| formula | space group | theory | result |
|---|---|---|---|
| RbLi3S2 | C2/m, #12 | r²SCAN | average volume per atom 20.7 A^3/atom |
| YHf2NiCu2Al3 | Amm2 | r²SCAN | bulk modulus 124 GPa |
| Rb3LaAc2Te6 | C2/m, #12 | r²SCAN+rVV10 shifted to the HSE06 gap | theoretical E_onset − E_g 0.42 eV; photon energy at which the direct absorption coefficient reaches 10 μm⁻¹ 2.98 eV; 589 nm absorption coefficient due to k-conserving transitions 0.00 per μm; photovoltaic efficiency limit of a 0.5 μm film from direct optical transitions 5.3 % |
| Rh2Se | Cmcm, #63 | r²SCAN+rVV10 | ε_1 at 633 nm 1.1; imaginary part of the dielectric function at 633 nm 24 |
| YScRuPd | F-43m | r²SCAN | ratio of absorption cross-section to particle volume for a small sphere suspended in water at wavelengths of 400 to 700 nm 22 μm²/μm³; ratio of absorption cross-section to particle volume for a small sphere suspended in water at wavelengths of 700 to 1350 nm 5.3 μm²/μm³ |
| C7H7Ag2BrO8S | P-1, #2 | r²SCAN+rVV10 | valence-band density-of-states effective mass 14 m_0; valence band effective density of states N_v at 300 K 1.4e+21 cm⁻³; energy spacing of the two uppermost valence bands 0.01 eV |
| Y3Pd3Ag2 | P63/mcm | r²SCAN | reflectivity at 450 nm 31 %; reflectivity at 550 nm 55 %; reflectivity at 633 nm 64 %; reflectivity at 650 nm 65 % |
| Fr2PdO2 | Immm, #71 | r²SCAN | mean Bader atomic volume of francium 31.2 Å3; mean Bader atomic volume of palladium 18.2 Å3; mean Bader atomic volume of oxygen 14.1 Å3 |
| Tb10B2Br15 | P-1, #2 | r²SCAN+rVV10 | avg. Im ε_inter for λ from 800 to 2500 nm 6.3 |
| FrYbMnSe3 | Cmcm, #63 | r²SCAN+rVV10 | ytterbium 5d density of states at the Fermi energy per eV per ytterbium atom 0.033; ytterbium 4f density of states at the Fermi energy per eV per ytterbium atom 2.21; manganese 3d density of states at the Fermi energy per eV per manganese atom 0.19; selenium 4p density of states at the Fermi energy per eV per selenium atom 0.30 |
| CaYAu3 | Cmcm, #63 | r²SCAN | EFG tensor eigenvalue V_zz for Ca 0.07 ×10²¹ V/m²; asymmetry parameter of the electric field gradient at Ca 0.45; abs(C_Q) for Ca 0.070 MHz; highest-frequency Ca NQR line 0.015 MHz; EFG tensor eigenvalue V_zz for Y 2.86 ×10²¹ V/m²; asymmetry parameter of the electric field gradient at Y 0.21 |
| Y2RhZn | P21/m | r²SCAN | C46 0.2 GPa |